rev-vdW-DF2 predicts that AlH(MeCp) adsorbed on Al-terminated D023-ZrAl3(110) has a shortest Al(adsorbate)–Al(surface) bond length of 2.64 angstrom, a shortest Al-Zr distance (adsorbate Al, surface Zr) of 2.69 angstrom, a shortest H-Al distance (adsorbate H, surface Al) of 1.77 angstrom, a longest C–C bond in the adsorbed species of 1.49 angstrom, a longest intra-adsorbate Al-C bond length of 2.47 angstrom and an Al–H bond distance in the adsorbate of 1.81 angstrom.

rev-vdW-DF2 gives Al(CH3)2Cl on Al-terminated NiAl(100) a shortest Al(adsorbate)–Al(surface) bond length of 2.51 angstrom, a shortest C-Al distance (adsorbate C, surface Al) of 2.11 angstrom, a shortest Cl-Al distance (adsorbate Cl, surface Al) of 2.36 angstrom, a longest intra-adsorbate Al-C bond length of 2.29 angstrom and an Al–Cl bond distance in the adsorbate of 2.40 angstrom.